Cs2SeI [I4/mmm, #139] | r2SCAN+rVV10 | volume 43.4 Å³ per atom
CsCmO2 [P63/mmc, #194] | r²SCAN | volume 19.8 Å³ per atom
CuAuSn [I4/mmm, #139] | r²SCAN | volume 18.1 Å³ per atom
CsHfON [Pca21] | r²SCAN | volume 21.6 Å³ per atom
Zr3TiAu4 [P4mm, #99] | r²SCAN | volume 19.2 Å³ per atom
Tl2TcClF5 [I4mm, #107] | r²SCAN | volume 19.4 Å³ per atom
Ta5Nb6Mo [Cmmm, #65] | r²SCAN | volume 17.8 Å³ per atom
C11H14O8 [P21, #4] | r2SCAN+rVV10 | volume 9.3 Å³ per atom